Simulation summary

We ran r²SCAN+rVV10//rev-vdW-DF2 on SiOC(CH<sub>3</sub>)(CHC(CH<sub>3</sub>)(O)) adsorbed on the Si termination of IrSi(011) (unit cell with b < a < c) (remark: the same calculation in rev-vdW-DF2 missed its lab check) and found that its formation energy relative to CH<sub>4</sub>(g), H<sub>2</sub>O(g), SiH<sub>4</sub>(g) and H<sub>2</sub>(g) is 2.96 eV.
We ran DD-PBE0 on interstitial H in amorphous Ga2O3 (mean over sites, Fermi level at the conduction band minimum, against ½H2) (remark: a learned potential made the glass; not checked against measurements) and found that its energy of formation for charge state +1 is 0.71 eV, its energy of formation for charge state -1 is -0.25 eV and its formation energy E<sub>f</sub> of the -1 charge state (-1 state restricted to the hydride) is -0.02 eV.
When Cu(111) with adsorbed CHC(O)CO is calculated with RPBE//rev-vdW-DF2 (remark: the same calculation in rev-vdW-DF2 missed its lab check), the energy of formation from CH<sub>4</sub>(g), H<sub>2</sub>O(g) and H<sub>2</sub>(g) is 7.40 eV.
We ran RPBE//rev-vdW-DF2 on Mo(110) with adsorbed MoHI<sub>3</sub> (remark: the same calculation in rev-vdW-DF2 missed its lab check; some starts fell apart, so it may be short-lived) and found that its energy of formation from Mo(s), HI(g) and H<sub>2</sub>(g) is -5.10 eV.
When nitrogen substituting for oxygen in amorphous indium gallium zinc oxide (In:Ga:Zn = 5:1:3) (on a fourfold O site with Zn (1.91, 1.98 Å) and In (2.16, 2.23 Å) neighbors in the pristine host, Fermi energy at the conduction band edge, with respect to ½N<sub>2</sub> and ½O<sub>2</sub>) is calculated with HISS (remark: a learned potential made the glass; not checked against measurements, and a related check on crystals missed; a single hole may be bound too weakly; one site in one model), the energy of formation for charge state 0 is 5.25 eV.
We ran HISS on an interstitial O2 molecule in amorphous In-Ga-Zn oxide (In:Ga:Zn = 1:3:2) (at a site beside a void where it rests at charge 0 as a triplet O2 molecule, with O bonded to no metal, and O bonded to no metal, Fermi level at the conduction band minimum, against O2 gas) (remark: a learned potential made the glass; not checked against measurements, and a related check on crystals missed; without dispersion; one site in one model) and found that its energy of formation for charge state 0 is 0.81 eV, its energy of formation for charge state -1 is -0.21 eV and its energy of formation for charge state -2 is -1.40 eV.
We ran PBEsol on r²SCAN geometries on a neutral vacancy in Re in No. 194 (remark: not checked against measurements) and found that its defect formation energy, ΔE<sub>f</sub> is 3.49 eV.
When Al(CH3)F adsorbed on Al/Ni-terminated NiAl(110) is calculated with RPBE//rev-vdW-DF2 (remark: the same calculation in rev-vdW-DF2 missed its lab check), the ΔE<sub>form</sub> (ref. Al(s), CH<sub>4</sub>(g), HF(g), H<sub>2</sub>(g)) is -1.48 eV.
We ran HISS on O interstitial in an amorphous In-Zn mixed oxide (In:Zn = 5:1 by moles of metal) (at a site where it rests at charge 0 as a peroxide ion, with O bonded to In at 2.19 Å, In at 2.26 Å, In at 2.37 Å, and O bonded to In at 2.18 Å, Zn at 2.20 Å, In at 2.23 Å, Fermi level at the conduction band minimum, against ½O2) (remark: a learned potential made the glass; not checked against measurements, and a related check on crystals missed; a single hole may be bound too weakly; one site in one model; a lower form of another sort isn't counted) and found that its energy of formation for charge state -1 is -0.09 eV.
We ran optB88-vdW//rev-vdW-DF2 on SiH<sub>3</sub>SiH<sub>2</sub> adsorbed on the Si-terminated CoSi<sub>2</sub>(111) surface (remark: the same calculation in rev-vdW-DF2 missed its lab check; a bond is so stretched that an adsorbate may be little more than its pieces) and found that its energy of formation from SiH<sub>4</sub>(g) and H<sub>2</sub>(g) is -1.04 eV.
We ran r²SCAN+rVV10//rev-vdW-DF2 on atomic H adsorbed on Rh(111) precovered with 4.0 CHC per nm² (1.01 nm² cell) (remark: the same calculation in rev-vdW-DF2 missed its lab check on clean surfaces; the surface itself rearranges; the slab's lower magnetic state isn't used) and found that its energy of formation from H<sub>2</sub>(g) is -0.63 eV and its ΔE<sub>ads</sub> relative to the clean surface (positive = weaker adsorption) is 0.00 eV.
When interstitial H atom in the vicinity of the a-Al<sub>2</sub>O<sub>3</sub>/a-InGaZnO<sub>4</sub> interface (on the a-InGaZnO<sub>4</sub> side, 1.7 Å from interface 1, bonds: 1 O at charge +1, 1 Ga and 1 In at charge -1, Fermi level at the valence band maximum of a-InGaZnO<sub>4</sub>, chemical potential from H<sub>2</sub> molecules) is calculated with HSE (remark: one site in one model; its depth differs with its charge; not checked against measurements), the formation energy for a defect charge of -1 is 4.32 eV.
We ran RPBE//rev-vdW-DF2 on BBB adsorbed on Al-terminated Al3Ti(110) (remark: the same calculation in rev-vdW-DF2 missed its lab check; the surface itself rearranges) and found that its energy of formation from BH<sub>3</sub>(g) and H<sub>2</sub>(g) is -1.23 eV.
When Ni(iPr-amd) adsorbed on Ni-terminated δ-Ni2Si(100) (axes b < a < c) (iPr-amd: N,N'-diisopropylacetamidinate) is calculated with rev-vdW-DF2 (remark: this method missed its lab check), the ΔE<sub>form</sub> (ref. Ni(s), CH<sub>4</sub>(g), NH<sub>3</sub>(g), H<sub>2</sub>(g)) is 4.98 eV.
We ran HSE on Cl interstitial defect in a low-density amorphous InGaZnO<sub>4</sub> network (4.75 g cm⁻³) (vs. ½Cl<sub>2</sub>, Fermi level set to the CB edge, relaxed site structure for q = -1: twofold-coordinated chloride, r(Cl–In) = 2.56 Å and 2.74 Å) (remark: a learned potential made the glass; not checked against measurements; one site in one model) and found that its energy of formation for charge state -1 is -1.88 eV.
We ran optB88-vdW//rev-vdW-DF2 on C_ad on the Al/Rh-terminated (110) facet of RhAl (remark: the same calculation in rev-vdW-DF2 missed its lab check) and found that its energy of formation from CH<sub>4</sub>(g) and H<sub>2</sub>(g) is 2.81 eV.
We ran RPBE//rev-vdW-DF2 on Rh(CO) adsorbed on Si-terminated MnP-type RhSi(011) (axes b < a < c) (remark: the same calculation in rev-vdW-DF2 missed its lab check) and found that its ΔE<sub>form</sub> (ref. Rh(s), CH<sub>4</sub>(g), H<sub>2</sub>O(g), H<sub>2</sub>(g)) is 1.51 eV.
When O interstitial (O_i) near the interface, o-HfO<sub>2</sub>(100) on a-SiO<sub>2</sub> (6.2 Å into the amorphous SiO2 from interface 2, bonded to 2 Si at charge 0, bonded to 2 Si at charge -2, Fermi level at the VBM of orthorhombic HfO2, against O2 molecules) is calculated with r²SCAN (remark: one site in one model; its depth differs with its charge; not checked against measurements), the formation energy for a defect charge of -2 is 5.76 eV.
When Ru(10-11) with adsorbed CH<sub>3</sub>C(C)CH is calculated with r²SCAN+rVV10//rev-vdW-DF2 (remark: the same calculation in rev-vdW-DF2 missed its lab check), the energy of formation from CH<sub>4</sub>(g) and H<sub>2</sub>(g) is 2.72 eV.
When Ir(111) with adsorbed CH<sub>2</sub>CHO is calculated with r²SCAN+rVV10//rev-vdW-DF2 (remark: the same calculation in rev-vdW-DF2 missed its lab check), the energy of formation from CH<sub>4</sub>(g), H<sub>2</sub>O(g) and H<sub>2</sub>(g) is 1.94 eV.
We ran r²SCAN+rVV10//rev-vdW-DF2 on MoCl on the Mo/Si-terminated (110) surface of tetragonal MoSi<sub>2</sub> (remark: the same calculation in rev-vdW-DF2 missed its lab check) and found that its energy of formation from Mo(s), HCl(g) and H<sub>2</sub>(g) is -0.25 eV.
When an O vacancy near the interface of SiO<sub>2</sub> on Si<sub>3</sub>N<sub>4</sub> (layer: amorphous SiO<sub>2</sub>, distance from interface 2: 0.2 Å, bonded atoms: 2 Si, Fermi level: VBM of a-Si<sub>3</sub>N<sub>4</sub>, reference: O<sub>2</sub> molecules) is calculated with HISS (remark: one site in one model; the defect moves or rebonds away from this site; not checked against measurements), the formation energy for a defect charge of +2 is 3.55 eV and the formation energy for a defect charge of +1 is 4.44 eV.
When adsorbed TiI on the silicon-terminated (210) surface of TiSi (indexed with b < c < a) is calculated with RPBE//rev-vdW-DF2 (remark: the same calculation in rev-vdW-DF2 missed its lab check), the energy of formation from Ti(s), HI(g) and H<sub>2</sub>(g) is -1.14 eV.
When Ru(chd)(CO)2 adsorbed on Al-terminated RuAl(100) (chd: 1,3-cyclohexadiene) is calculated with optB88-vdW//rev-vdW-DF2 (remark: the same calculation in rev-vdW-DF2 missed its lab check), the ΔE<sub>form</sub> (ref. Ru(s), CH<sub>4</sub>(g), H<sub>2</sub>O(g), H<sub>2</sub>(g)) is 7.28 eV.
When interstitial F in amorphous In-Ga-Zn oxide (In:Ga:Zn = 2:1:1) (at a site where it rests at charge -1 as a fluoride ion, with F bonded to In at 2.15 Å, Zn at 2.19 Å, Ga at 2.28 Å, In at 2.61 Å, Fermi level at the conduction band minimum, against ½F2) is calculated with DD-PBE0 (remark: a learned potential made the glass; not checked against measurements; one site in one model), the energy of formation for charge state -1 is -3.49 eV.
When ScCp2 adsorbed on Al/Sc-terminated Al3Sc(111) is calculated with optB88-vdW//rev-vdW-DF2 (remark: the same calculation in rev-vdW-DF2 missed its lab check), the energy of formation from Sc(s), CH<sub>4</sub>(g) and H<sub>2</sub>(g) is 7.88 eV.
When Al(CH<sub>3</sub>)<sub>2</sub>ClI/θ-CuAl<sub>2</sub>(001) (Al termination, Cl precoverage 8.2 nm⁻²) (supercell area of 1.46 nm²) is calculated with r²SCAN+rVV10//rev-vdW-DF2 (remark: the same calculation in rev-vdW-DF2 missed its lab check on clean surfaces; the surface itself rearranges; the layer rearranges into a higher form than its reference, and a lower one may exist), the formation energy E<sub>f</sub> with respect to solid aluminum and gaseous CH<sub>4</sub>, HCl, HI and H<sub>2</sub> is -1.26 eV and the ΔE<sub>ads</sub> relative to the clean surface (positive = weaker adsorption) is 1.56 eV.
When W(cyclo[CCHCHCHCHCH])(C6H6) adsorbed on Si-terminated tetragonal WSi2(112) is calculated with rev-vdW-DF2 (remark: this method missed its lab check), the energy of formation from W(s), CH<sub>4</sub>(g) and H<sub>2</sub>(g) is 12.43 eV.
We ran optB88-vdW//rev-vdW-DF2 on TaH adsorbed on the nitrogen-terminated (10-11) face of epsilon-phase TaN (remark: the same calculation in rev-vdW-DF2 missed its lab check) and found that its formation energy from bulk Ta and gaseous H<sub>2</sub> is 0.44 eV.
We ran optB88-vdW//rev-vdW-DF2 on W(110) with adsorbed CH<sub>3</sub>N(C)CH<sub>2</sub> (remark: the same calculation in rev-vdW-DF2 missed its lab check) and found that its energy of formation from CH<sub>4</sub>(g), NH<sub>3</sub>(g) and H<sub>2</sub>(g) is 2.05 eV.
When SiH3SiH adsorbed on Si-terminated C54-TiSi2(111) is calculated with r²SCAN+rVV10//rev-vdW-DF2 (remark: the same calculation in rev-vdW-DF2 missed its lab check), the energy of formation from SiH<sub>4</sub>(g) and H<sub>2</sub>(g) is -0.45 eV.
We ran DD-PBE0 on the N dopant at the O site of amorphous In-Ga-O with cation ratio In:Ga = 1:1 (averaged across sites, E<sub>F</sub> at the CBM, relative to half the N<sub>2</sub> and half the O<sub>2</sub> energies) (remark: a learned potential made the glass; not checked against measurements, and a related check on crystals missed) and found that its energy of formation for charge state +1 is 5.73 eV and its energy of formation for charge state -1 is 3.47 eV.